DFT results

Formula & Space group & System & Method & Remark & Result & expt. \\
\hline
Ag2Cu3 & - & (101) film, about 8 Å thick, with Ir for the outermost Ag & rVV10 & - & electronic DOS in a window of about ±0.2 eV centered on the Fermi energy 0.579 states/eV per atom & - \\
L21 MnCo$_{2}$Si & - & Sc$_{Co}$ defect, 1 out of 16 & OFR2 & doubtful: the average over energy may be far from the value at the Fermi level itself, and can even change the other way & spin polarisation near the Fermi level 75.12 % & - \\
Na2 O4 Rb1 Sb1 & I$\bar{4}$2m & (100) surface, thickness t = 5.9 Å & HSE12s & - & E$_{vac}$ − E$_{CBM}$ 2.5 eV & - \\
Au1 Ti1 & - & slab cut parallel to the (100) plane, thickness ~14 Å, Ag replacing the outermost Au atoms & HSE & - & electronic DOS in a window of about ±0.2 eV centered on the Fermi energy 0.462 states/eV per atom; spin polarisation near the Fermi level 2.14 %; maximum local spin moment 1.289 μB & - \\
TiMo2RuN4 & P-3m1 & O substituting for N (next to 3 Mo and 3 Ti), 1 in 16 & GGA-PBEsol & doubtful: the cells may differ in a second way, such as a distortion that only some of them made, so their differences needn't come from the stated change & electronic DOS in a window of about ±0.4 eV centered on the Fermi energy 0.604 states/eV per atom & - \\
tetragonal BaFe2As2 & I4/mmm & Ca substituting for Ba, 1 in 5 & GGA-PBEsol & - & electronic DOS in a window of about ±0.4 eV centered on the Fermi energy 0.811 states/eV per atom & - \\
Au5 Ba2 Pt5 & Pmmm & Ca$_{Ba}$ defect (next to 6 Au and 12 Pt), 1 out of 4 & AM05 & - & electronic DOS in a window of about ±0.4 eV centered on the Fermi energy 0.472 states/eV per atom & - \\
Al1 Ni1 Pd1 Rh1 & F$\bar{4}$3m & - & GGA-PBEsol & - & formation energy from the elements -0.5 eV atom⁻¹ & - \\
In2Ga2S3Te & P3m1 & neutral Ga-on-Te antisite, 32-atom cell, from the pure elements & rVV10 & - & defect formation energy 1.7 eV & - \\
Ca2 Mn2 N1 P2 & C2/m & (010) surface, thickness t = 7.4 Å & GGA-PBEsol & - & electronic DOS in a window of about ±0.2 eV centered on the Fermi energy 0.589 states/eV per atom; spin polarisation near the Fermi level 14.14 %; maximum local spin moment 1.542 μB & - \\
MnZnF4 & P21/c & (010) surface, 4.8 Å film & LDA+U & not the ground state; doubtful: it includes the strain energy of another functional's geometry & surface energy 0.9 J/m^2 & - \\
Co1 Ir1 Si2 Sr1 & I$\bar{4}$m2 & Mn$_{Co}$ defect, 1 out of 5 & LDA & - & electronic DOS in a window of about ±0.4 eV centered on the Fermi energy 0.475 states/eV per atom; spin polarisation near the Fermi level -12.40 %; net spin magnetisation per cell 1.521 μB; maximum local spin moment 2.078 μB & - \\
As8 Se3 & R$\bar{3}$m & Cl$_{Se}$ defect (6-fold site), 1 out of 12 & rev-vdW-DF2 & - & substitution energy E$_{sub}$ -0.2 eV & - \\
MgSeO3 & Pnma & (100) surface, 8.8 Å film & HSE & - & surface energy 0.6 J/m^2 & - \\
copper metasilicate (CuSiO$_{3}$) & Pmma & Ti$_{Si}$ defect, 25% Ti substitution & GGA-PBEsol & not the ground state & net spin magnetisation per cell 4 μB; maximum local spin moment 0.680 μB & - \\
Ba2 Cl1 N1 & R$\bar{3}$m & O$_{Cl}$ defect, 25% O substitution & B3PW91 & - & calculated energy separation between the highest filled and lowest empty states 1.624 eV; net spin magnetisation per cell 1 μB & - \\
P1 S2 Se3 Y6 & C2/m & - & HSE & - & calculated VBM–CBM gap 0.0 eV & - \\
Bi1 La3 O1 & R$\bar{3}$m & Ge$_{Bi}$ defect, 1 out of 7 & optPBE-vdW & doubtful: it includes the strain energy of another functional's geometry & substitution energy E$_{sub}$ 0.3 eV & - \\
Ca8 In2 Pt1 & C2/m & (001) surface, thickness t = 6.7 Å & HSE & - & calculated VBM–CBM gap 0.0 eV & - \\
Au1 Ba2 Rh1 Sr2 & P$\bar{4}$m2 & - & GGA-PBEsol & doubtful: the cell and its end members may not have kept one structure & mixing enthalpy with respect to P4/mmm Sr$_{4}$RhAu and P4/mmm Ba$_{4}$RhAu 8.821 meV per atom & - \\
Al1 Ga2 In1 Se6 & C2/c & - & GGA-PBEsol & - & formation energy from the elements -0.6 eV atom⁻¹ & - \\
C1 Ta1 Zr1 & C2/m & (110) surface, thickness t = 6.1 Å & HSE & - & E$_{vac}$ − E$_{F}$ 2.9 eV & - \\
Cu1 Rh4 Zn3 & I4/mmm & neutral Va$_{Cu}$ defect, supercell size: 32 atoms & BEEF-vdW & - & electronic DOS in a window of about ±0.4 eV centered on the Fermi energy 1.148 states/eV per atom & - \\
FrRb4H5 & Immm & (100) surface, 6.4 Å film & HISS & - & E$_{vac}$ − E$_{CBM}$ 0.9 eV & - \\
In1 Sn3 & P$\bar{6}$m2 & - & MS1 & doubtful: it includes the strain energy of another functional's geometry & formation energy from the elements 0.0 eV atom⁻¹ & - \\
HP2-SiS2 & P21/c & - & HSE12s & - & calculated largest E$_{g}$ near the Fermi energy 3.886 eV; calculated energy separation between the highest filled and lowest empty states 3.886 eV & - \\
trigonal BaSi2 & P-3m1 & W substituting for Ba, 1 in 9 & rVV10 & doubtful: it includes the strain energy of another functional's geometry & substitution energy E$_{sub}$ 4.1 eV & - \\
Br2 Cl4 Fr2 Po1 & I4/mmm & neutral Va$_{Br}$ defect, supercell size: 36 atoms & GGA-PBEsol & - & net spin magnetisation per cell 0.998 μB; maximum local spin moment 0.307 μB & - \\
Co1 F6 Rh1 & R$\bar{3}$ & (11$\bar{2}$0) surface, thickness t = 5.0 Å & r²SCAN+rVV10 & - & E$_{vac}$ − E$_{VBM}$ 7.8 eV & - \\
gamma-MoC & P-6m2 & - & LDA & - & electronic DOS in a window of about ±0.4 eV centered on the Fermi energy 0.232 states/eV per atom & - \\
Bi2 O4 Sr1 & R$\bar{3}$m & Pb$_{Bi}$ defect, 1 out of 8 & rVV10 & doubtful: the moment doesn't fit the electron count, so bands are partly filled on this k-mesh & calculated largest E$_{g}$ near the Fermi energy 1.884 eV; calculated energy separation between the highest filled and lowest empty states 0.000 eV & - \\
Bi2 Ge1 O5 & Cmc2$_{1}$ & - & GW (G0W0@r²SCAN) & - & calculated VBM–CBM gap 3.7 eV & Bi2 Ge1 O5 (orthorhombic, Cmc21): optical gap = 3.35 eV (powder, nanostructure, from absorption edge near 370 nm, nanosheet microflowers, UV-vis diffuse reflectance) \\